Calculations on orthorhombic KSSeTl in I212121 with TASK yield a CBM effective mass of 0.62 m_0.

With SCAN, we obtain for tetragonal As2CaPd2 in I4/mmm a density of states within about 0.2 eV of the Fermi energy of 0.362 states/eV per atom.

Calculations on hexagonal CuSiSr in P63/mmc with DFT (r2SCAN) yield a unit cell dimension a of 4.083 Å, a lattice constant c of 9.407 Å, a calculated density of 4.383 g/cm^3 and a mean NN distance of 2.682 Å.

Calculations on tetragonal Al2Mn3Zr in P4/mmm with rMS-RPBEl yield a formation energy from the elements of -0.18 eV per atom.

With DFT (PBEsol), we obtain for In6P3NSb2 in P3m1 a formation energy from the elements of 0.04 eV per atom.

Calculations on orthorhombic ordered Hg0.4Zn0.6S0.8Se0.2 in Imm2 with hybrid DFT (HSE06) yield a calculated direct band gap of 1.498 eV.

Calculations on 4H-silicon carbide (at 2.5 GPa) with PBEsol+D3(BJ) yield a calculated direct band gap of 3.340 eV. In experiments on SiC (cubic, F-43m) at ambient pressure, the smallest direct gap is 6.0 eV (300 K).

With hybrid DFT (HSE06), we obtain for tetragonal CuGeMn2 in P4/mmm (remark: doubtful: it relaxed to a cell whose proportions differ from the given one's by over 8%) a bulk modulus of 80 GPa.